First-principles data

Task: estimate the LAK on r2SCAN geometries result for an In atom (bonded to 5 O and 1 H; to 6 O without the defect; 2.12 Å from the defect) at an O vacancy holding one H (charge +1; as H on metal; the missing O was bonded to 3 In; nearest metals In at 1.9 Å, In at 2.1 Å, In at 2.1 Å, Zn at 3.2 Å and Zn at 3.4 Å) in underdense amorphous InGaZnO4 of density 4.75 g/cm³ (remark: such values missed their lab check, which had only other elements; a learned potential made the glass).
Answer: indium-115 quadrupolar coupling C_Q -238 MHz

Q: What does HSE06 on r2SCAN geometries give for an In atom (bonded to 6 O; 3.24 Å from the defect) at an O vacancy holding one H (charge +1; as H on metal; the missing O was bonded to 3 In; nearest metals In at 2.0 Å, In at 2.1 Å, In at 2.8 Å, In at 3.3 Å and In at 3.7 Å) in amorphous In-Zn-O with In:Zn = 2:1 (remark: such values missed their lab check, which had only other elements; a learned potential made the glass)?
A: The indium-115 quadrupolar coupling C_Q is -184 MHz.

Task: estimate the HSE06 on r2SCAN geometries result for an In atom (bonded to 4 O and 1 H; to 5 O without the defect; 1.79 Å from the defect) at an O vacancy holding one H (charge -1; as H on metal; the missing O was bonded to 2 In and 2 Zn; nearest metals Zn at 1.9 Å, In at 1.9 Å, Zn at 2.3 Å, In at 2.6 Å and Zn at 3.7 Å) in amorphous In-Ga-Zn oxide (In:Ga:Zn = 2:1:3) (remark: such values missed their lab check, which had only other elements; a learned potential made the glass; it may ionize in a larger cell; metals trap two of the electrons, and in HSE06 such forms are almost never as stable as charge +1).
Answer: indium-115 quadrupolar coupling C_Q -259 MHz

Q: What does LAK on r2SCAN geometries give for an In atom (neighbours O at 2.05, 2.15, 2.16 and 2.30 Å; H at 1.85 Å; nearest metal In at 3.22 Å; 1.85 Å from the defect) at an O vacancy holding two H (charge 0; as two H on metals; the missing O was bonded to 2 In, 1 Ga and 1 Zn; nearest metals In at 2.1 Å, In at 2.1 Å, Ga at 2.3 Å, Zn at 2.8 Å and Ga at 3.3 Å) in amorphous InGaZnO_x (In/Ga/Zn molar ratio 3/1/2) (remark: such values missed their lab check, which had only other elements; a learned potential made the glass; includes a lasting rearrangement of the glass)?
A: The indium-115 quadrupolar coupling C_Q is 160 MHz and the asymmetry parameter η of the electric field gradient tensor is 0.35.

Q: What does HSE06 on r2SCAN geometries give for an In atom (bonded to 5 O at 2.03 to 2.27 Å) (the higher in coupling of 2 such) in amorphous InGaZnO_x (In/Ga/Zn molar ratio 1/4/1) (defect-free, quenched sample 2) (remark: such values missed their lab check, which had only other elements; a learned potential made the glass)?
A: The indium-115 quadrupolar coupling C_Q is -283 MHz.

Task: estimate the r2SCAN result for an In atom (bonded to 6 O; 3.39 Å from the defect) at an O vacancy (charge 0; the missing O was bonded to 1 In and 2 Ga; nearest metals Ga at 1.6 Å, In at 1.7 Å, Ga at 2.4 Å, Zn at 2.6 Å and In at 3.4 Å) in amorphous In-Ga-Zn oxide (In:Ga:Zn = 3:1:1) (remark: such values missed their lab check, which had only other elements; a learned potential made the glass).
Answer: indium-115 quadrupolar coupling C_Q 168 MHz and asymmetry parameter η of the electric field gradient tensor 0.48

Q: What does r2SCAN give for an In atom (bonded to 5 O; to 6 O without the defect; 2.22 Å from the defect) at an O vacancy (charge +2; the missing O was bonded to 3 In; nearest metals In at 1.9 Å, In at 2.2 Å, In at 2.6 Å, In at 3.5 Å and In at 3.7 Å) in amorphous In-Ga-Zn oxide (In:Ga:Zn = 10:1:1) (remark: such values missed their lab check, which had only other elements; a learned potential made the glass; the structure isn't a minimum in HSE06; includes a lasting rearrangement of the glass)?
A: The indium-115 quadrupolar coupling C_Q is -157 MHz and the asymmetry parameter η of the electric field gradient tensor is 0.40.

Task: estimate the r2SCAN result for an In atom (bonded to 6 O; 3.42 Å from the defect) at an O vacancy holding one H (charge +1; as H on metal; the missing O was bonded to 4 In; nearest metals In at 2.0 Å, In at 2.4 Å, In at 2.5 Å, In at 2.6 Å and In at 3.2 Å) in amorphous In-Ga-O with In:Ga = 3:1 (remark: such values missed their lab check, which had only other elements; a learned potential made the glass).
Answer: indium-115 quadrupolar coupling C_Q 199 MHz and asymmetry parameter η of the electric field gradient tensor 0.29

Task: estimate the HSE06 on r2SCAN geometries result for an In atom (with a share of the trapped electrons; neighbours O at 2.16, 2.18, 2.25 and 2.38 Å; nearest metal Zn at 2.70 Å; 5.1 Å from the defect) at interstitial H (charge -1; as a hydroxyl; nearest metals In at 2.4 Å, In at 2.5 Å, Ga at 2.9 Å, Ga at 2.9 Å and In at 3.1 Å) in amorphous InGaZnO_x (In/Ga/Zn molar ratio 4/2/3) (remark: such values missed their lab check, which had only other elements; a learned potential made the glass; it may ionize in a larger cell; metals trap two of the electrons, and in HSE06 such forms are almost never as stable as charge +1; includes a lasting rearrangement of the glass).
Answer: indium-115 quadrupolar coupling C_Q -216 MHz and asymmetry parameter η of the electric field gradient tensor 0.20

Q: What does LAK on r2SCAN geometries give for an In atom (bonded to 6 O; 2.77 Å from the defect) at interstitial H (charge +1; as a hydroxyl; nearest metals In at 2.6 Å, Zn at 2.7 Å, In at 2.7 Å, In at 2.7 Å and In at 2.8 Å) in amorphous In-Ga-Zn oxide (In:Ga:Zn = 2:1:2) (remark: such values missed their lab check, which had only other elements; a learned potential made the glass)?
A: The indium-115 quadrupolar coupling C_Q is 190 MHz.

Task: estimate the LAK on r2SCAN geometries result for an In atom (with a share of the trapped electrons; neighbours O at 2.08, 2.12 and 2.17 Å; nearest metal Zn at 2.58 Å; 1.5 Å from the defect) at an O vacancy (charge 0; the missing O was bonded to 1 In and 3 Zn; nearest metals In at 1.5 Å, Zn at 1.8 Å, Zn at 1.9 Å, Zn at 2.6 Å and Zn at 3.0 Å) in amorphous In-Ga-Zn oxide (In:Ga:Zn = 5:1:6) (remark: such values missed their lab check, which had only other elements; a learned potential made the glass).
Answer: indium-115 quadrupolar coupling C_Q -238 MHz and asymmetry parameter η of the electric field gradient tensor 0.61

Task: estimate the HSE06 on r2SCAN geometries result for an In atom (bonded to 6 O; 3.35 Å from the defect) at an O vacancy holding one H (charge -1; as H on metal; the missing O was bonded to 2 Ga and 1 Zn; nearest metals Zn at 1.9 Å, Ga at 2.0 Å, Ga at 2.7 Å, Ga at 3.2 Å and In at 3.4 Å) in amorphous InGaZnO_x (In/Ga/Zn molar ratio 1/3/2) (remark: such values missed their lab check, which had only other elements; a learned potential made the glass; metals trap two of the electrons, and in HSE06 such forms are almost never as stable as charge +1).
Answer: indium-115 quadrupolar coupling C_Q 372 MHz